Calculated properties

* Mg8Ca3BaN8(01-11) (No. 164): DFT-r2SCAN specific surface energy 0.9 J/m2
* BiNa2KTe3(1 1 1) (No. 198): r2SCAN+rVV10 (remark: may be polar) specific surface energy 0.4 J/m2